GGA-PBEsol gives MnCu3O4 (space group Fmmm, #69) (remark: doubtful) an excess enthalpy over a mechanical mixture of P42/mmc CuO and P42/mmc MnO of -50.90 meV atom⁻¹.